pyrite-type MgTe2 (Pa-3), Sb on Te's site / r²SCAN+rVV10 with HSE06 band edges (remark: further charges may be stable) / no. of unpaired e⁻ (charge 0) 1 / no. of unpaired e⁻ (charge -1) 0.00
ferroelectric orthorhombic hafnium oxide, substitutional Zr impurity at the Hf site neighboring a substitutional Mg impurity at the Hf site (ZrHf–MgHf) / PBE0 / (0/2-) defect level above the top of the valence band 1.76 eV
SrAu2O4 (I41/a), (121) surface, ending in O over O and Sr, from the bulk band edges / HSE06 / ionization potential (IP) 6.58 eV
Cu₂InGaO₄ (P3̄m1), substitutional Mg impurity at the In site (MgIn) / r²SCAN with HSE06 band edges (remark: further charges may be stable) / no. of unpaired e⁻ (charge 0) 1 / no. of unpaired e⁻ (charge -1) 0.00